Br/Si(100), coverage 8.5 Br nm⁻², adsorbed on the clean p(2×2) buckled-dimer reconstruction, lateral cell area of 1.18 nm² / r2SCAN+rVV10 (remark: a rebuilt layer, which a real surface needn't reach; from a provisional projection) / mean ICOHP of the intact back bonds to Si before the modification (surface Si bonded to 1 Br of the added atoms) -5.62 eV / mean ICOHP of the intact back bonds to Si after the modification (surface Si bonded to 1 Br of the added atoms) -5.14 eV